Calculated properties

Formula & Method & Remark & Magnetic moment [μB per atom] \\
\hline
NaCl-type DyS & PBE & 4f moments left out & 0.0 \\